Computed values

## 30 nm As-doped Si layer (1×10²¹ cm⁻³) on a substrate doped with B (1×10¹⁸ cm⁻³) after annealing at 1250 °C for 0.012 s with the interstitial concentration scaled by a factor of 0.4
VASP (LDA) results
drive-in: 4.46 nm
sheet resistance: 200 Ω/sq
slope at the junction: 0.554 nm/decade
active dopant at the surface: 19.9 10¹⁹ cm⁻³